Calculated properties

NaAu3S2 [C2/m, monoclinic]; HSE06@PBE; computed band gap 1.8 eV